Calculated properties

- GeBr·H2O (space group Cm, monoclinic): r2SCAN+rVV10 calculated density 3.20 g cm⁻³, formation energy with respect to competing phases 51 meV per atom, cohesive energy E_c 3.38 eV/atom
- O3TlW (space group Pm-3m, cubic): DFT (r2SCAN) (remark: the magnetic order is undecided) net magnetic moment μ 0.02 μB/atom
- C6Cd2N6Os (space group P-31m, trigonal): r2SCAN+rVV10 lowest optical phonon frequency 72 cm-1, ω_max(Γ) with LO–TO splitting 2170 cm-1, total width Δω of the hyperbolic spectral ranges 148 cm-1, lowest polar transverse optical phonon frequency ω_TO 92 cm-1
- PbSb2Te4 (space group P-3m1): r2SCAN+rVV10 cell volume per atom 35.5 Å3/atom